DFT results

According to DFT (PBEsol), CsSnICl2 in P4/mmm (remark: doubtful: the cell and its end members may not have kept one structure) has a ΔH_mix relative to CsSnI₃ (Pm-3m) and CsSnCl₃ (Pm-3m) of 16.07 meV/atom. According to PET-OMAD-S (machine-learned potential), CsSnI₂Cl in No. 123 (remark: doubtful: the cell and its end members may not have kept one structure) has a ΔH_mix relative to CsSnI₃ (Pm-3m) and CsSnCl₃ (Pm-3m) of 4.485 meV/atom.